First-principles data

Calculations on splitting of Hf(NH₂)(HF)F₂* into Hf(NH₂)F₂* + HF* on the mixed hafnium/nitrogen-terminated HfN(100) surface with rev-vdW-DF2 (remark: this method missed its lab check; freeing the products takes more than this barrier; a reactant or product has no intact minimum) yield an activation barrier from the adsorbed reactant of 0.01 eV.
Calculations on a surface Si atom (bonded to O and 2 C, and to C of the adsorbate; 1.3 Å below the adsorbate-free surface's top heavy atom) beside reacted NiCp2 (turned into C11H13Ni (with CH3 from the slab, on Si)) on (101) surface of α-cristobalite SiO₂ bearing 2.4 trimethylsiloxy and 2.4 OH groups per square nanometer (coverage 0.61 per nm²) with r²SCAN+rVV10 (remark: one of several forms of this termination; other products may be lower) yield a bond length Si-O of 1.67 Å, a shortest bond length Si-C of 1.85 Å, a longest bond length Si-C of 1.86 Å and a bond length Si-C (to the adsorbate) of 1.88 Å.
With DD-RSH-CAM, we obtain for Sc on C's site in Si2CN4 (space group Aea2) (remark: less sure for a partly filled d or f shell; the carriers may be the host's own; a charge may not be stable; this method missed its lab check) a transition level above valence band (-1/-2) of 5.37 eV and a transition level below conduction band (-1/-2) of 2.09 eV.
Calculations on CH₃CHCHC(CH₃)O adsorbate on Al/Cu-terminated θ-phase CuAl₂(101) with rev-vdW-DF2 yield a shortest bond from adsorbate C to surface Al of 2.06 Å, a shortest bond from adsorbate C to surface Cu of 2.17 Å, a shortest bond from adsorbate O to surface Al of 1.78 Å, a longest C-C bond length within the adsorbate of 1.53 Å and a C-O bond length within the adsorbate of 1.35 Å.
With transition-state theory on r²SCAN+rVV10, we obtain for a lone Mo adatom on the Zr-alloyed Al(111) surface, with Zr in 25% of top-layer sites (remark: not checked against measurements; the adatom is metastable, as it's lower once it enters or rearranges the surface; functionals disagree on its spin; the added element's arrangement is assumed; the prefactor is assumed, and may be tenfold off) a rate per path of exchange with a surface atom (25 °C) of 7.6e+08 s⁻¹, a rate per path of exchange with a surface atom (100 °C) of 3.9e+09 s⁻¹, a rate per path of exchange with a surface atom (250 °C) of 2.5e+10 s⁻¹ and a rate per path of exchange with a surface atom (400 °C) of 7.2e+10 s⁻¹.
Calculations on the reaction Al-O + H2 → Al-H + H-O of one molecule with one Al-O bond in HfAl₂O₅ (amorphous) (at one 1.73 Å bond picked for a low product, with the attacked Al bonded to 4 O, and the leaving O to 3 Al at angles of 116° and 125° to the bond) with transition-state theory on r²SCAN+rVV10 (remark: not checked against measurements; a learned potential made the glass; the attacked bond doesn't fully break; no tunnelling or back reaction) yield a log10 of the prefactor in s⁻¹ (including the zero-point term, 25 °C) of 13.3, a log10 of the prefactor in s⁻¹ (including the zero-point term, 400 °C) of 12.9 and a log10 of the prefactor in s⁻¹ (including the zero-point term, 900 °C) of 12.6.
Calculations on Ti in an interstitial position in GaAs (charge +2, spin 1, about C3v symmetry, nucleus: Ga with 4 As at 2.44 to 2.46 Å, 6.21 Å from the atom with the most spin, mean of 3 alike) with hybrid DFT (HSE06) (remark: the isotropic part lacks core polarization) yield a principal ⁶⁹Ga hyperfine value (smallest in size) of 3.03 MHz, a principal ⁶⁹Ga hyperfine value (middle in size) of 3.14 MHz and a principal ⁶⁹Ga hyperfine value (largest in size) of 3.45 MHz.
With RPBE on r²SCAN geometries, we obtain for vacancy-mediated Be diffusion in V₂AlC (space group No. 194) (on Al's site, paired with a vacancy of Al) (remark: not checked against measurements; activation energies built on it missed their lab check) a migration barrier (within the (001) plane) of 0.78 eV and a top of the highest hop in which the guest moves (above the lowest guest-vacancy pair) of 0.72 eV.
Calculations on substitutional Pd on the Ga site in CuAu-I ordered In₀.₅Ga₀.₅As (an ordered alloy, in its lowest form at each charge) with DFT (r2SCAN) (remark: the spin is unsure; not checked against measurements) yield a lowest principal value of the elastic dipole (positive if it expands the crystal) (charge -1, Fermi level at the valence band top) of -5.7 eV, a middle principal value of the elastic dipole (positive if it expands the crystal) (charge -1, Fermi level at the valence band top) of 1.3 eV and a highest principal value of the elastic dipole (positive if it expands the crystal) (charge -1, Fermi level at the valence band top) of 1.3 eV.
Calculations on an O atom (bonded to C, and to Hf of the surface) of intact adsorbed CO2 on non-crystalline HfO₂ carrying 6.7 fluorine atoms per nm² of surface (coverage 0.84 per nm²) with r²SCAN+rVV10 (remark: one small patch, and a learned potential made the glass; the surface is metastable, as it has a lower form; a bond of the surface opens) yield a bond length O-C of 1.17 Å, a bond length O-Hf (to the surface) of 2.37 Å and a height above the adsorbate-free surface's top heavy atom of -0.4 Å.
With HSE06 on r²SCAN geometries, we obtain for a Zn atom (neighbours O at 1.88 and 1.93 Å; H at 1.74 Å; nearest metal Ga at 2.55 Å; 1.55 Å from the defect) at an O vacancy holding one H (charge 0; as H on metal; the missing O was bonded to 2 Ga and 1 Zn; nearest metals Zn at 1.6 Å, Ga at 1.9 Å, Ga at 2.1 Å, Zn at 3.1 Å and Zn at 3.5 Å) in amorphous Ga-Zn oxide (Ga:Zn = 1:2) (remark: a learned potential made the glass; this form is never the stable one in HSE06) a net s spin on the atom (in its PAW sphere) of 0.015 electrons, a net p spin on the atom (in its PAW sphere) of 0.053 electrons and a net d spin on the atom (in its PAW sphere) of 0.025 electrons.
With RPBE + defect scattering theory, we obtain for one excess Cl atom in NiSi (space group No. 62) (having taken the site of one Si, which it pushed off) (remark: not checked against measurements; less reliable, as a host atom has left its site; another form has nearly the same energy) a residual resistivity in the dilute limit (averaged over directions) of 51.8 μΩ cm per at.%.